[DFT-PBEsol] ordered AlAs0.75Sb0.25 in Pmm2, #25 (remark: doubtful): hole conductivity effective mass (directional harmonic mean) = 0.358 mₑ
[DFT-PBEsol] BaSrTiSnO6 in P4mm, #99 (remark: doubtful): hole conductivity effective mass (directional harmonic mean) = 1.115 mₑ
[vdW-DF2] In2BAlN4 in Cm, #8: hole conductivity effective mass (directional harmonic mean) = 1.254 mₑ
[DFT-PBEsol] ordered Mg0.4Zn0.6O in R3m, #160, (11-20)-plane biaxial strain: -2.25%: hole conductivity effective mass (directional harmonic mean) = 0.751 mₑ, elastic strain energy = 8.285 meV per atom, mean in-plane stress σ_∥ (positive = tensile) = -4.734 GPa
[DFT-PBEsol] SnGe2SiO8 in C2/m, #12, (001)-plane biaxial strain: +0.5%: hole conductivity effective mass (directional harmonic mean) = 1.366 mₑ, elastic strain energy = 0.504 meV per atom, mean in-plane stress σ_∥ (positive = tensile) = 1.938 GPa
[DFT-r2SCAN] La2ScAl3O9 in P-3m1, #164, same cell size and shape as La2YAl3O9: hole conductivity effective mass (directional harmonic mean) = 0.832 mₑ
[AM05] Mg4SSe2Te in P3m1: hole conductivity effective mass (directional harmonic mean) = 0.516 mₑ
[DFT-r2SCAN] Ga2AlN3 in P3m1, #156, (0001)-plane biaxial strain: +1%: hole conductivity effective mass (directional harmonic mean) = 0.469 mₑ